DFT results

When the exchange reaction SiH₂I₂(g) + SiCl(CH₃)₃(g) → SiH₂ClI(g) + SiI(CH₃)₃(g) is calculated with ωB97X-D3(BJ), the Si-I distance (reacting bond in the first reactant) is 2.41 Å, the Si-I Mayer bond order (reacting bond in the first reactant) is 1.18, the Hirshfeld charge on the Si in the first reactant is 0.24 e, the Si-Cl distance (reacting bond in the second reactant) is 2.08 Å, the Si-Cl Mayer bond order (reacting bond in the second reactant) is 1.09 and the Hirshfeld charge on the Si in the second reactant is 0.39 e.